Calculated properties

Q: What does PET-OMat-S+D3(BJ) (machine-learned potential) give for a 2D form of monoclinic AsPS3 [P2_1/c, #14] (1 monolayer)?
A: The E_f is -0.1 eV/atom.

Q: What does DFT-LDA give for a 2D form of monoclinic SnSSe [P2/m, #10] (1 monolayer)?
A: The electron affinity (EA) is 5.8 eV.

Q: What does r2SCAN+D3(BJ) give for a Si substitutional on Al (Si_Al) in hexagonal AlBNP [P-6m2, #187] (11.1% Si doping) (remark: doubtful: the moment doesn't fit the electron count, so bands are partly filled on this k-mesh)?
A: The calculated maximum bandgap in the neighbourhood of the Fermi energy is 0.222 eV and the calculated HOMO-LUMO gap is 0.000 eV.

Task: estimate the r²SCAN result for trigonal GeSi4C (11-20) [P3m1, #156] (t_film = 3.6 Å).
Answer: ionization potential (IP) 5.1 eV

Q: What does SCAN give for Rb2Sn2Cl5Br [Cmmm]?
A: The CBM effective mass is 0.21 m_e.

In the lab, Si0.5Ge0.5 (alloy, amorphous) shows an optical gap of 1.45 eV (film, hydrogenated a-Si,Ge:H, about 50 at.% Ge, glow discharge, Tauc plot).
Task: estimate the r²SCAN result for trigonal ordered Si0.5Ge0.5 [P-3m1, #164].
Answer: calculated maximum bandgap in the neighbourhood of the Fermi energy 0.408 eV and calculated HOMO-LUMO gap 0.408 eV

Q: What does MACE-MPA-0 (machine-learned potential) give for a neutral Ti vacancy in TiTaAl4 [Imma] (24-atom cell, from the pure elements)?
A: The energy of formation is 1.9 eV.

Task: estimate the DFT-LDA result for a 2D form of trigonal InPN2 [P3m1, #156] (1 monolayer) (remark: doubtful).
Answer: workfunction 4.5 eV

Task: estimate the GGA-PBE result for a Cu substitutional on Ni (Cu_Ni) in orthorhombic FeIr2Ni4Ge [Pmmm, #47] (doped with 12.5% copper, biaxially strained by -0.5% in the ordered crystal's own (100) plane).
Answer: near-Fermi-level density of states (DOS, window half-width ≈ 0.4 eV) 0.884 states/eV per atom, electron spin polarization in an energy window around E_F -18.78 %, net magnetic moment of the simulation cell (spin only) 10.41 μ_B and maximum spin magnetic moment on a single atom 2.876 μ_B

Task: estimate the GGA-PBEsol result for Mn substituting for Ti in ZrTiNbN3 [I4mm] (1 in 5) (remark: doubtful).
Answer: energy of substitution 3.8 eV

Q: What does r2SCAN+D3(BJ) give for a sheet of SnBeS2 [Cm] (2 layers) (remark: doubtful)?
A: The ionization potential (IP) is 6.2 eV.

Task: estimate the HSE06@PBE result for rhombohedral ordered AgCl0.5Br0.5 (11-20) [R-3m, #166] (t_film = 6.1 Å).
Answer: calculated energy band gap 2.1 eV